Formula & Space group & Case & Functional & Lowest Γ-point phonon frequency excluding acoustic modes (imaginary reported as negative) [1/cm] \\
\hline
B2 MoW & - & +1.5% biaxial (001) strain at constant perpendicular cell length & DFT (PBE) & 168.5 \\
CuKO & F-43m & - & PW91 & -105.6 \\
CdHgS$_{4}$Zn$_{2}$ & P3m1 & - & DFT (r2SCAN) & 27.68 \\
BN & - & two-dimensional crystal, uniaxially strained by +2.4% along a shortest lattice vector, transverse dimensions unchanged & PET-MAD-S 1.6 (machine-learned potential) & 705.2 \\